Calculated properties

## As substituting for Si at the coincidence interface of B20 CoSi(001) with N-terminated TiN(111), one solute atom per 1.15 nm², matched at 6:15 surface cells, rotated by 0°, TiN strained by 1.5% and -2.4%
RPBE results
remark: not checked against measurements; an idealized interface, with no sites tried inside the TiN; the host has moments that may be an artifact; the interface was relaxed in a higher electronic state
segregation energy at the most stable site, relative to a substitutional site in bulk CoSi (negative = favorable segregation): -0.61 eV